At the LAK on r2SCAN geometries level, an O atom (of a hydroxyl; neighbours Zn at 1.94 Å (which has 4 O), In at 2.09 Å (5 O); H at 0.972 Å; 0.97 Å from the defect) at interstitial H (charge +1; as a hydroxyl; nearest metals In at 2.6 Å, Ga at 2.7 Å, Zn at 2.7 Å, Zn at 2.8 Å and Ga at 3.0 Å) in amorphous InGaZnO4 (remark: such values missed their lab check; a learned potential made the glass) shows an oxygen-17 quadrupolar coupling C_Q of -6.47 MHz and an EFG asymmetry parameter η of 0.61.